Within PBEsol, the (10-11) surface of Zr3O2 (R-3c) is found to have an electron work function of 2.95 eV.

Co5Ga2Mn(11-20) surface (R-3m, rhombohedral) was studied in r2SCAN, where its electron work function equals 4.60 eV.

Within r2SCAN, Cu3Mg2Pd(11-23) surface (R-3m, rhombohedral) is found to have an electron work function of 4.11 eV.

Within RPBE, the (111) surface of Ni5B2 (C2/c) (no spin) is found to have an electron work function of 4.38 eV.

Cu4Se3Tl(001) surface (P4/mmm, tetragonal) was studied in r2SCAN, where its electron work function equals 3.54 eV.

RuTa5(101) surface (C2/m, monoclinic) was studied in r2SCAN, where its electron work function equals 4.67 eV.

The (0001) surface of Zr5Sb3P (P63/mcm) was studied in r2SCAN, where its electron work function equals 3.41 eV.

Within PBEsol, Ni8Si(301) surface (I4/mmm, tetragonal) is found to have an electron work function of 5.22 eV.